{"formula": "Ta₄Fe₂NiPdSn₄", "sg": "I4̄, #82", "xc": "HSEsol", "calculated energy band gap [eV]": 0.81}
{"formula": "GaAs₅Se₆Te₃", "sg": "P3m1, #156", "case": "ε_biax = +1.5% in the (0001) plane", "xc": "HSE06+D3(BJ)", "calculated energy band gap [eV]": 0.57}